DFT results

Q: What does WC give for the (10-10) wurtzite InSb surface (No. 186) (thickness t = 16.2 Å) (remark: doubtful: it includes the strain energy of another functional's geometry)?
A: The surface energy per unit area is 0.36 J/m^2.

Q: What does DFT (r2SCAN) give for the (010) Ga5As4Sb surface (No. 8) (thickness t = 8.3 Å) (remark: doubtful: it includes the strain energy of another functional's geometry)?
A: The surface energy per unit area is 0.64 J/m^2.

Q: What does DFT (PBEsol) give for the (11-20) CdHgZn3S5 surface (No. 160) (thickness t = 5.9 Å)?
A: The surface energy per unit area is 0.40 J/m^2.

Q: What does SevenNet-l3i5 (machine-learned potential) give for the (100) HfWO4 surface (No. 65) (thickness t = 10.2 Å)?
A: The surface energy per unit area is 1.14 J/m^2.

Q: What does vdW-DF-C09 give for the (0001) InGaO3 surface (No. 148) (thickness t = 14.1 Å) (remark: doubtful: it includes the strain energy of another functional's geometry)?
A: The surface energy per unit area is 1.46 J/m^2.

Q: What does DFT (PBEsol) give for the (0001) rhombohedral Sb surface (thickness t = 14.7 Å)?
A: The surface energy per unit area is 0.29 J/m^2.

Task: estimate the DFT (PBEsol) result for the (11-20) surface of GeSnPCl (R3m) (3.9 Å film).
Answer: surface energy per unit area 0.29 J/m^2

In experiments on TiO2 (rutile, P42/mnm), the mean surface energy is 2.2 J/m² (surface enthalpy).
Q: What does DFT (PBEsol) give for the (010) baddeleyite-type TiO2 surface (thickness t = 7.3 Å)?
A: The surface energy per unit area is 1.96 J/m^2.

Q: What does DFT (PBEsol) give for the (11-20) MnSiSb2 surface (No. 156) (thickness t = 6.0 Å)?
A: The surface energy per unit area is 0.41 J/m^2.

Q: What does SevenNet-l3i5 (machine-learned potential) give for the (010) surface of TaNb3O8 (Cmmm) (7.0 Å film)?
A: The surface energy per unit area is 0.85 J/m^2.

Task: estimate the DFT (PBE) result for the (110) surface of TiMoN (I41md) (7.4 Å film) (remark: doubtful: it includes the strain energy of another functional's geometry).
Answer: surface energy per unit area 2.68 J/m^2

Q: What does PW91 give for the (100) surface of GaAl2As3 (Imm2) (4.0 Å film) (remark: doubtful: it includes the strain energy of another functional's geometry)?
A: The surface energy per unit area is 0.58 J/m^2.